DFT results

Nb2 O10 Ta1 V1 in Cm, no. 8 was studied in r2SCAN meta-GGA (remark: doubtful), where its electron band mass equals 0.71 m₀. Within r2SCAN meta-GGA, Ba1 Se2 Te1 in P4̄2₁m, no. 113 is found to have an electron band mass of 0.70 m₀. Cu1 F6 La1 in R3̄m, no. 166 was studied in MS-PBEl, where its electron band mass equals 1.17 m₀. MgGeAs2 in I-42d (-1.2% biaxial strain in the (100) plane) was studied in GGA-PBEsol, where its electron band mass equals 0.07 m₀.